Fe3GaB4 (Pmmm); r²SCAN; largest atomic moment: 2.30 μB; magnetisation: 0.92 T; size of the spin polarisation at Fermi level: 2 %; lead of parallel spins over the best other order: 18 meV per magnetic atom